DFT results

Formula; Symmetry; Functional; Energy of formation [eV per atom]
Ag1 Au1 Sn1; R3m, no. 160; DFT-r2SCAN; 0.1